hybrid DFT (HSE06) gives the Zn-Mg pair (Zn_Al–Mg_Al) in alpha-Al₂O₃ in R3̄c (ground-state configuration in each charge state) (remark: the supercell may bias an open shell's anisotropy; not checked against measurements) a slope of the defect formation energy versus biaxial strain in the (001) plane (tensile positive) for charge state 0 of -226 meV/%, a lowest slope of formation energy vs. tensile strain among defect orientations, uniaxial stress along [100], charge 0 of -95 meV/% and a dE_f/dε for uniaxial stress ∥ [100] (ε > 0 in tension, q = 0, max. over orientations) of -51 meV/%.
DD-r2SCAN predicts that Ti on Zr's site next to a vacancy of O in monoclinic ZrO2 in P21/c (in its lowest form at each charge) (remark: the supercell may bias an open shell's anisotropy; not checked against measurements) has a slope of the defect formation energy versus biaxial strain in the (001) plane (tensile positive) for charge state 0 of 50 meV/% and a strain derivative of the defect formation energy under uniaxial tension along [100], charge state 0 of 7 meV/%.
hybrid DFT (HSE06) predicts that Sn-site Ni (Ni_Sn) in rutile SnO₂ in P4₂/mnm (ground-state configuration in each charge state) (remark: the supercell may bias an open shell's anisotropy; not checked against measurements) has a change in formation energy per unit tensile biaxial strain in the (001) plane for charge state -2 with the Fermi level at the valence band maximum of -38 meV/% and a formation energy change per unit tensile strain under [100] uniaxial stress, q = -2, EF at the valence band maximum of -8 meV/%.
HSEsol predicts that the vacancy-Al pair (V_Mg–Al_Mg) in rocksalt MgO (ground-state configuration in each charge state) (remark: the supercell may bias an open shell's anisotropy; not checked against measurements) has a lowest (most negative or least positive) strain derivative of the formation energy among defect orientations, (001) biaxial tension, charge state +1, Fermi level at the valence band maximum of 7 meV/%, a biaxial strain coefficient of the defect formation energy ((001) plane, tensile positive), highest value over all orientations, charge state +1, Fermi energy at the valence-band edge of 47 meV/%, a strain derivative of the defect formation energy for uniaxial stress along [110] (tensile strain positive), charge state +1, EF at the VBM, minimum over defect orientations of -8 meV/% and a max. dE_f/dε over orientations (uniaxial stress ∥ [110], tensile ε > 0, q = +1, EF = E_VBM) of 22 meV/%.